Simulation summary

1. CuSnO2 (P4mm, No. 99), Sb substitutional on Cu, 1/8 substitution: PBE+D3(BJ) lattice parameter a 3.841 Å, unit-cell parameter c 4.283 Å, average distance from the dopant site to its 4 nearest neighbors 2.131 Å, relative variation of the volume per atom 5.031 %
2. SnSi2 (I4/mmm), neutral Si vacancy, 27-atom cell: DFT (PBEsol) (remark: doubtful) electronic density of states near the Fermi level (within about 0.4 eV) 0.487 states/eV per atom
3. B2 NiAl (Pm-3m, No. 221), (110) surface, d_slab = 14.3 Å: DFT (PBEsol) electronic density of states near the Fermi level (within about 0.2 eV) 0.511 states/eV per atom
4. BiYO2Te (I4mm, No. 107), neutral Y self-interstitial, 25-atom cell, chemical potentials of the pure elements: DFT-LDA (remark: doubtful) ΔEf 0.0 eV